Cs3MnO2(SeO3) [P-1] was studied in r²SCAN+U, where its volume equals 21.9 A^3/atom. YIrPb [P-62m] was studied in DFT (r2SCAN), where its bulk modulus K equals 118 GPa. Na5Sc3Mo2O10 [C2/m, no. 12] was studied in DFT (r2SCAN), where its calculated E_gap equals 1.99 eV. EuGdN2 [P4/nmm, no. 129] was studied in DFT (r2SCAN), where its rigidity modulus equals 84 GPa and its Young modulus equals 211 GPa.